Calculated properties

| formula | space group | functional | result |
|---|---|---|---|
| KCuIF | P3m1, no. 156 | HSE06 | calculated direct gap E_g^dir 3.13 eV; calculated band gap with SOC 2.97 eV; calculated lowest direct bandgap including spin-orbit interaction 2.97 eV |
| Cs6PoO6 | R-3, no. 148 | r2SCAN | calculated direct gap E_g^dir 1.78 eV; calculated band gap with SOC 1.80 eV |